Computed values

Q: What does HSE03+SOC give for AlAuS2 [R-3m]?
A: The calculated minimum vertical band gap is 2.649 eV.

Q: What does HSE06+D3 give for ordered In0.25Ga0.75Te0.75Se0.25 [P3m1] (+1.5% biaxial strain in the (0001) plane)?
A: The calculated minimum vertical band gap is 0.959 eV, the E(ε) − E(0) is 3.640 meV/atom and the mean in-plane stress σ∥ (positive = tensile) is 1.241 GPa.

Q: What does HISS give for In5NP4 [R3m]?
A: The calculated minimum vertical band gap is 0.296 eV and the hole effective mass (harmonic mean over directions) is 0.164 m₀.

Task: estimate the evGW0@r2SCAN result for K2ScO6Cl [Fm-3m].
Answer: calculated minimum vertical band gap 3.400 eV

Q: What does M08-SO give for ordered In0.5Al0.5P [P3m1] (-0.75% uniaxial strain along [0001])?
A: The calculated minimum vertical band gap is 4.301 eV.
Experiment gives In0.5Al0.5P (alloy, F-43m) a smallest direct gap of 2.61 eV (film, 6e+17 carriers per cm³, p-type cladding layer in laser structure, photoreflectance).

Task: estimate the DFT (PBEsol) result for InLiTe2 [P-3m1] (+1.5% uniaxial strain along [11-20], other dimensions held) (remark: doubtful: the gap is so narrow that the bands may be crossed or inverted).
Answer: calculated minimum vertical band gap 0.898 eV
Experimentally, unstrained InLiTe2 (chalcopyrite, I-42d) has a band gap of 1.46 eV.

Q: What does DD-RSH-CAM give for MgCN2 [Pnma] (at 6 GPa)?
A: The calculated minimum vertical band gap is 7.223 eV.

Q: What does DD-r2SCANH give for Mg2AgInSe4 [I-42m] (+1.5% biaxial strain in the (100) plane)?
A: The calculated minimum vertical band gap is 2.588 eV.

Q: What does r2SCAN meta-GGA give for SnB2O3H2 [P31m]?
A: The calculated minimum vertical band gap is 4.499 eV.

Q: What does DD-RSH-CAM give for Ga2AgNaS2Te2 [C2] (on the lattice of NaAgAl2S2Te2)?
A: The calculated minimum vertical band gap is 2.610 eV.

Q: What does GW (G₀W₀@PBE) give for InSc2N3 [P-3m1]?
A: The calculated minimum vertical band gap is 3.092 eV.

Task: estimate the DFT-LDA result for K2CsAsO4 [I-42m].
Answer: calculated minimum vertical band gap 3.694 eV

Q: What does PBEsol+U give for LaCoPoO6 [P312] (+4.5% biaxial strain in the (0001) plane)?
A: The calculated minimum vertical band gap is 1.358 eV.

Task: estimate the HSE06 hybrid DFT result for CuIn2SbSe2 [I-4m2] (on the lattice of CuIn2AsSe2).
Answer: calculated minimum vertical band gap 0.431 eV

Task: estimate the HSE06 hybrid DFT result for Y2ZnO4 [Fd-3m].
Answer: calculated minimum vertical band gap 4.252 eV

Q: What does HSE06 hybrid DFT give for RbBC [P63/mmc]?
A: The calculated minimum vertical band gap is 1.134 eV.

Task: estimate the BEEF-vdW result for β-CdAg2I4 [I-42m].
Answer: calculated minimum vertical band gap 1.889 eV

Task: estimate the r2SCAN+rVV10 result for rock-salt PbSe [Fm-3m] (-0.5% biaxial strain in the (110) plane).
Answer: calculated minimum vertical band gap 0.537 eV
In experiments on unstrained PbSe (rocksalt, Fm-3m), the smallest direct gap is 0.29 eV (300 K, direct).

Task: estimate the HSE06 hybrid DFT result for Al4GaInP2As4 [Cm] (+3% biaxial strain in the (100) plane, other dimensions held).
Answer: calculated minimum vertical band gap 1.905 eV

Q: What does HSE06 hybrid DFT give for c-Zr3N4 (-1% biaxial strain in the (001) plane)?
A: The calculated minimum vertical band gap is 1.511 eV, the E(ε) − E(0) is 3.008 meV/atom and the mean in-plane stress σ∥ (positive = tensile) is -4.662 GPa.
As measured, unstrained Zr3N4 (cubic Th3P4 type, I-43d) has a band gap of 1.6 eV (direct; spectroscopy combined with theory, soft X-ray spectroscopy).

Task: estimate the GLLB-SC result for AlN (-2% uniaxial strain along [0001]).
Answer: calculated minimum vertical band gap 6.490 eV
Measurements on unstrained AlN (2H, P63mc) find a band gap of 6.2 eV (300 K).

Q: What does HSE06 hybrid DFT give for Al2Ga3N4P [Cm] (+2% biaxial strain in the (010) plane)?
A: The calculated minimum vertical band gap is 0.925 eV, the E(ε) − E(0) is 11.17 meV/atom and the mean in-plane stress σ∥ (positive = tensile) is 7.065 GPa.

Task: estimate the DD-r2SCANH result for ZnCu2SiS2Te2 [C2] (+1.5% biaxial strain in the (001) plane).
Answer: calculated minimum vertical band gap 1.805 eV

Q: What does DFT-LDA give for ordered GaSb0.2As0.8 [I-4]?
A: The calculated minimum vertical band gap is 0.317 eV.